DFT results

With PBEsol on HSE06 geometries, we obtain for Ir on the Ge site in rutile GeO₂ in P4₂/mnm (charge 0, spin 1/2, about D2h symmetry) a N↑ − N↓ summed over all Ge atoms of 0.00 electrons, a N↑ − N↓ summed over all Ir atoms of 0.59 electrons and a N↑ − N↓ summed over all O atoms of 0.42 electrons.